Calculated properties

r²SCAN+rVV10 run on amorphous SiO2 surface at a coverage of 4.1 OH per nm², surface O atom (bonded to Si, and to Ta of the adsorbate; level with the adsorbate-free surface's top heavy atom; one of 2 alike) beside the adsorbed product of the step O-H* + O-TaCl4* → (O)2TaCl3* + HCl (earlier: TaCl5 binds at O-H and loses Cl as HCl), adsorbed at an areal density of 0.69/nm² (remark: one small patch, and a learned potential made the glass; the surface is metastable, as it has a lower form; the product may have lower forms) finished: bond distance R(O–Si) = 1.61 Å, oxygen–tantalum bond distance to the adsorbate = 1.89 Å
r²SCAN run on amorphous InGaZnO4 (cooled at 270 K/ps), O atom (bonded to 1 In, 1 Ga and 1 Zn; 3.90 Å from the defect) at interstitial H (charge +1; as a hydroxyl; nearest metals Zn at 2.5 Å, Ga at 2.6 Å, In at 2.6 Å, Zn at 2.9 Å and In at 3.1 Å) (remark: not checked against measurements; a learned potential made the glass; without the cell's charged background, about 0.2 eV higher per unit of positive charge; with the core hole its sign may differ) finished: O 1s binding energy shift in the initial-state approximation, relative to the O mean in the pristine film = 0.01 eV, initial-state oxygen 1s core-electron binding energy minus that of the same atom without the defect = -0.03 eV
HSE06 on r²SCAN geometries run on amorphous multicomponent oxide with In, Ga and Zn cations in a mole ratio of 3:1:2, O atom (bonded to 2 In and 2 Zn; to 3 In and 1 Zn without the defect; 2.53 Å from the defect) at an O vacancy holding one H (charge -1; as H on metal; the missing O was bonded to 3 In and 1 Zn; nearest metals In at 1.7 Å, In at 2.1 Å, In at 2.5 Å, In at 2.7 Å and Zn at 3.7 Å) (remark: such values missed their lab check; a learned potential made the glass; it may ionize in a larger cell; metals trap two of the electrons, and in HSE06 such forms are almost never as stable as charge +1) finished: C_Q(¹⁷O) = 2.90 MHz
r²SCAN+rVV10//rev-vdW-DF2 run on BH2N(C(CH3)(NCH3))(CH3) adsorbed on Co(0001) (remark: the same calculation in rev-vdW-DF2 missed its lab check on binding energies) finished: G_ads (harmonic), 10 Pa, 200 °C = -1.19 eV, G_ads (harmonic), 10 Pa, 300 °C = -0.87 eV, G_ads (harmonic), 10 Pa, 400 °C = -0.55 eV
r²SCAN on HSE06 geometries run on diamond cubic Si (space group Fd-3m), Nb(Si), charge 0, spin 1/2, about D2d symmetry, nucleus: Si with 4 Si at 2.35 to 2.36 Å, 3.84 Å from the atom with the most spin, mean of 4 alike finished: integrated spin magnetization in the atom's Voronoi volume = 0.000 electrons
r²SCAN run on a-In-Zn-O (cation ratio In:Zn = 1:3), O atom (neighbours Zn at 1.98 Å (which has 3 O), Zn at 1.98 Å (4 O), Zn at 2.00 Å (4 O), In at 2.13 Å (6 O); 3.24 Å from the defect) at interstitial H (charge -1; as H on metal; nearest metals Zn at 1.6 Å, Zn at 1.7 Å, Zn at 2.6 Å, Zn at 2.6 Å and Zn at 2.8 Å) (remark: such values missed their lab check; a learned potential made the glass; usually not the lowest form at this charge; includes a lasting rearrangement of the glass) finished: C_Q(¹⁷O) = -1.43 MHz, EFG tensor asymmetry = 0.75
r²SCAN on HSE06 geometries run on α-Al2O3 (space group R-3c), O(i)-O(i) associate, charge +1, spin 1/2, about C1 symmetry, nucleus: O with 1 O at 1.39 Å and 2 Al at 1.80 to 1.83 Å, part of the defect, 2.14 Å from the atom with the most spin (remark: in a test radical the isotropic part was over 25% off the all-electron value) finished: isotropic ¹⁷O HFCC = -8.50 MHz, ¹⁷O dipolar hyperfine coupling T (A∥ = a_iso + 2T) = -12.6 MHz
PBEsol ΔSCF on r²SCAN+rVV10 geometries run on O(2×2)/Ru(0001) surface with hcp-site O at 1/4 ML coverage, C atom (in C2H5; bonded to 3 H and C) of the adsorbed product of the step ZnEt2 → ZnEt* + Et*, adsorbed at an areal density of 0.99/nm² (remark: its lab check passed, but had no case like this; the product may have lower forms) finished: BE(C 1s) relative to the Fermi edge with single-line experimental calibration = 284.32 eV
rev-vdW-DF2 run on hydroxylated m-HfO2(-111) with 2.3 terminal and 2.3 bridging OH groups per nm², band of the antisymmetric C-F stretch of CF bonded to C and two F (mixed with the skeletal bend at C bonded to C and three F; the higher in wavenumber of 2 such; one mode per cell) at the reacting site after the step OH* + CF3COOH → O2CCF3* + H2O, cell covering 1.3 square nanometres (remark: not checked against measurements; the product may have lower forms) finished: I_IR per cell (E ⊥ surface) = 190 km/mol
harmonic transition-state theory on RPBE//rev-vdW-DF2 run on the reaction CH2OH* → HCHO* + H* on Rh(111) finished: log₁₀ of the forward rate constant k_f (s⁻¹) at 200 °C = 6.7, log₁₀ of the forward rate constant k_f (s⁻¹) at 300 °C = 7.8, log₁₀ of the forward rate constant k_f (s⁻¹) at 400 °C = 8.6, base-10 logarithm of the per-site reverse rate constant in s⁻¹ at 300 °C and unit coverages = 6.2
rev-vdW-DF2 run on SiClF2 adsorbed on Co/Si-terminated CoSi(100) finished: minimum adsorbate–surface Si–Co distance = 2.23 Å, minimum adsorbate–surface Cl–Co distance = 2.38 Å, fluorine–silicon bond length in the adsorbate = 1.61 Å, silicon–chlorine bond length in the adsorbate = 2.27 Å
r²SCAN-D4//ωB97X-D3(BJ) run on gas-phase reaction e + Co(O)H2 → CoH2⁺ + O + 2e with rearrangement of the fragment ion (remark: not checked against measurements; the double hybrid and the other functionals disagree; a species has a lower, rearranged form; the neutral has a lower form) finished: thermochemical threshold E_th(0 K) = 11.54 eV
rev-vdW-DF2 on r²SCAN+rVV10 geometries run on a-SiCN:H (39 at.% H, Si36N22C28H54), reaction Si-H + HF → Si-F + H2 of one molecule with one Si-H bond, minimum from a search over such bonds (remark: the same calculation in r2SCAN+rVV10 missed its lab check on reaction energies; the glass is a bond-switching model) finished: reaction energy (relative to the gas-phase molecule and pristine glass, by-product in the gas phase, negative if exothermic) = -1.51 eV
rev-vdW-DF2//r²SCAN+rVV10 run on TiN(111) with a full monolayer of O at the next-layer N lattice sites and 1/3 ML H bonded to O, reaction O-H* + SiMe3(NMe2) → O-SiMe3* + HNMe2 (SiMe3(NMe2) = (dimethylamino)trimethylsilane), cell footprint 0.93 nm² (remark: not checked against measurements) finished: energy of the adsorbed products relative to the separated reactants = -0.82 eV, ΔE, separated reactants → separated products = -0.66 eV, energy cost of desorbing the volatile by-product = 0.16 eV
harmonic transition-state theory on rev-vdW-DF2 run on SiHI(ads) → SiH(ads) + I(ads) on Si-terminated PtSi(011) (axes b < a < c) (remark: this method missed its lab check on barriers) finished: log₁₀ of the forward rate constant k_f (s⁻¹) at 200 °C = 10.9, log₁₀ of the forward rate constant k_f (s⁻¹) at 300 °C = 11.2, log₁₀ of the forward rate constant k_f (s⁻¹) at 400 °C = 11.4, base-10 logarithm of the per-site reverse rate constant in s⁻¹ at 300 °C and unit coverages = 7.6
r²SCAN+rVV10 run on one Sn atom on suspended single-layer 1H-WS2 with two adjacent S2 double vacancies, each an empty column (remark: this method missed its lab check; a lower state that displaces an atom of the sheet isn't counted) finished: adsorption energy at the most stable site, relative to the isolated atom (positive = bound) = 3.41 eV, formation energy at the most stable site, referenced to bulk Sn = -0.02 eV, energy at the most stable site relative to an adatom on the pristine sheet = -2.40 eV